Crystal  Symmetry  Method  Result  experiment
GaY2Se  Cmcm, No. 63  r²SCAN  D_calc 5.68 g/cm^3; formation energy ΔEcp relative to the most competing phases -7 meV/atom; atomization energy per atom 4.84 eV/atom; DOS at the Fermi level 0.39 per eV per atom  -
Sr3Ru2O7  I4/mmm  r²SCAN  D_calc 6.08 g/cm^3; formation energy ΔEcp relative to the most competing phases 6 meV/atom; atomization energy per atom 5.38 eV/atom; DOS at the Fermi level 0.18 per eV per atom  -
Fe9Co7  Pm-3m  r²SCAN  D_calc 8.35 g/cm^3; formation energy ΔEcp relative to the most competing phases -5 meV/atom; atomization energy per atom 4.89 eV/atom; DOS at the Fermi level 0.21 per eV per atom  -
Zr8O3N2  R-3m, No. 166  r²SCAN  D_calc 6.97 g/cm^3; formation energy ΔEcp relative to the most competing phases 160 meV/atom; atomization energy per atom 6.71 eV/atom; DOS at the Fermi level 0.43 per eV per atom  -
monoclinic yttrium oxytungstate  -  r²SCAN  D_calc 6.79 g/cm^3; formation energy ΔEcp relative to the most competing phases -52 meV/atom; atomization energy per atom 7.02 eV/atom  Y2WO6 (P21/m): density = 6630 kg/m³
SnTaTi2  Cmcm, No. 63  r²SCAN  D_calc 9.17 g/cm^3; formation energy ΔEcp relative to the most competing phases -9 meV/atom; atomization energy per atom 5.45 eV/atom; DOS at the Fermi level 0.86 per eV per atom  -
AlSmGe  I41md, No. 109  r²SCAN  D_calc 6.41 g/cm^3; formation energy ΔEcp relative to the most competing phases -44 meV/atom; DOS at the Fermi level 0.05 per eV per atom  -
Cr5Sr5O14  R-3m, No. 166  r²SCAN  D_calc 5.10 g/cm^3; formation energy ΔEcp relative to the most competing phases 9 meV/atom; atomization energy per atom 5.47 eV/atom; DOS at the Fermi level 0.41 per eV per atom  -
Cr2AgTe4  Fd-3m, No. 227  r²SCAN  D_calc 6.32 g/cm^3; formation energy ΔEcp relative to the most competing phases -30 meV/atom; atomization energy per atom 3.09 eV/atom; DOS at the Fermi level 0.38 per eV per atom  -
Sc3AsTe3  P21/m, No. 11  HSE  D_calc 5.22 g/cm^3; formation energy ΔEcp relative to the most competing phases 54 meV/atom  -
SnRh2As  P-6m2, No. 187  r²SCAN  D_calc 9.43 g/cm^3; formation energy ΔEcp relative to the most competing phases 139 meV/atom; atomization energy per atom 4.69 eV/atom; DOS at the Fermi level 0.46 per eV per atom  -
HfGe2  Cmcm  r²SCAN  D_calc 10.05 g/cm^3; formation energy ΔEcp relative to the most competing phases -22 meV/atom; DOS at the Fermi level 0.261 per eV per atom  -